tetragonal Ga2NbMg (No. 123), zinc atom occupying a magnesium lattice site (ZnMg), 1 in 8; PET-OMat-S (machine-learned potential); substitutional energy -0.07 eV